Computed values

Within GGA-PBEsol, Hf3SnSe2S6 (C2/m) (remark: doubtful: it includes the strain energy of another functional's geometry) is found to have an energy relative to the composition-weighted average of Sn₂SeS₃ and Hf₂SeS₃ in their P-3m1 forms of 43.20 meV/atom.